First-principles data

DFT (PBE) predicts that orthorhombic HfNb<sub>3</sub>O<sub>8</sub> (Immm, No. 71) has an enthalpy of formation of -2.69 eV atom⁻¹.
DFT (PBE) gives ZnNi<sub>2</sub>O<sub>4</sub> spinel (nonmagnetic calculation) a ΔE relative to the ferromagnetic (FM) start of 115.5 meV per Ni atom.
DFT (PBE) gives HfZrO4 (Pc) (+1.5% biaxial strain in the (001) plane) (remark: doubtful) an electron band mass of 1.64 mₑ.
DFT-LDA predicts that c-Na<sub>3</sub>PSe<sub>4</sub> has a volume of 22.6 A^3/atom.
r2SCAN meta-GGA gives monoclinic TiV<sub>3</sub>O<sub>8</sub> (Cm, No. 8) (-3.6% biaxial strain parallel to (001), zero out-of-plane strain) a near-Fermi-level density of states (DOS, window half-width ≈ 0.4 eV) of 0.245 states/eV per atom, a spin polarization around the Fermi energy of 99.59 %, a largest local spin magnetic moment μ<sub>spin</sub> of 1.181 Bohr magnetons, an E(ε) − E(0) of 49.51 meV atom⁻¹ and an average in-plane stress (σ<sub>xx</sub> + σ<sub>yy</sub>)/2 (tensile > 0) of -20.17 GPa.
SevenNet-l3i5 (machine-learned potential) predicts that CdZnTe2 (P3m1) has an enthalpy of formation of -0.45 eV atom⁻¹.
DFT-LDA gives rhombohedral Li<sub>4</sub>Fe<sub>3</sub>CoS<sub>8</sub> (R-3m, No. 166) a net magnetization of 0.19 μB per atom.
MACE-MPA-0 (machine-learned potential) predicts that tetragonal Sr<sub>2</sub>MnCoO<sub>6</sub> (P4/mmm, No. 123) (remark: without LO-TO splitting) has a highest optical phonon frequency at Γ of 397 cm⁻¹.
SevenNet-0 (machine-learned potential) gives orthorhombic NaLaSn<sub>2</sub>O<sub>6</sub> (Imm2, No. 44) an enthalpy of formation of -2.14 eV atom⁻¹.
r2SCAN meta-GGA predicts that rhombohedral GdInN<sub>2</sub> (R-3m, No. 166) (+3% biaxial strain parallel to (0001), zero out-of-plane strain) has a net magnetization of 1.75 μB per atom.
DFT (PBE) predicts that monoclinic GeSi<sub>2</sub>N<sub>4</sub> (Pm, No. 6) (-1% strain applied along the [001] axis) has an electron band mass of 0.41 mₑ.
DFT (PBE) predicts that 2H-AgGaO2 (P63/mmc) has an a of 3.034 Å, a lattice parameter c of 12.52 Å, a theoretical density of 6.972 g/cc and a ⟨d<sub>NN</sub>⟩ of 2.047 Å.